compound	symmetry	theory	remark	mixing energy relative to SrTiO3 and CaTiO3 in the Pm-3m structure [meV atom⁻¹]
SrCaTi2O6	Fm-3m	PET-OMat-S+D3(BJ) (machine-learned potential)	doubtful: the cell and its end members may not have kept one structure	2.387